Simulation summary

r2SCAN+rVV10 with HSE06 band edges run on Fm-3m LiI(110) on I-42d CuGaS2(110) finished: valence offset (film less substrate) = -1.29 eV, conduction offset (film less substrate) = 1.49 eV
r2SCAN+rVV10 run on Fm-3m NaBr(100) on F-43m ScNiSb(110) finished: work of separation = 0.496 J/m², shortest distance across = 2.58 Å, interface dipole = -2.02 eV
r2SCAN+rVV10 run on rhombohedral Y2C(10-14) deposited on cubic LaSb(100) finished: work of separation = 1.12 J/m², shortest distance across = 2.83 Å, contact potential = -1.02 eV
r2SCAN+rVV10 with HSE06 band edges run on Fm-3m Ir(111) on P3221 SiO2(01-11), fit 2 (remark: this method failed a lab check: a barrier's change between two metals on one substrate) finished: electron barrier = 4.30 eV, hole barrier = 3.56 eV
r2SCAN+rVV10 with HSE06 band edges run on trigonal MgI2(0001)/trigonal CaZn2P2(0001) junction finished: valence offset (film less substrate) = -2.66 eV, conduction offset (film less substrate) = -0.0154 eV
r2SCAN+rVV10 run on F-43m AgI(110) on F-43m CdTe(110) finished: work of separation = 0.553 J/m², shortest distance across = 2.72 Å, interface dipole = 0.391 eV
r2SCAN+rVV10 with HSE06 band edges run on Fm-3m Pt(110) on P21/c LaTaO4(100) (remark: this method failed a lab check: a barrier's change between two metals on one substrate) finished: electron barrier = 1.42 eV, hole barrier = 3.58 eV
rev-vdW-DF2 run on NaB13C2 (space group Imma) finished: formation energy = -0.2 eV/atom
r2SCAN+rVV10 run on cubic Si(110) deposited on tetragonal CuGaS2(110) finished: work of separation = 2.19 J/m², shortest distance across = 2.22 Å, interface dipole = 0.302 eV
HSE06 with r2SCAN's spin-orbit shift run on ZrSeS/PtSeS heterobilayer finished: calculated lower sheet's gap = 2.11 eV, calculated upper sheet's gap = 1.38 eV
r2SCAN meta-GGA run on InSnTe2 (space group P4/mmm), (114) surface finished: surface energy = 0.2 J/m2
r2SCAN+rVV10 run on tetragonal NbGa3(001) deposited on cubic MgO(100) (remark: this method failed a lab check: work of separation) finished: work of separation = 0.578 J/m²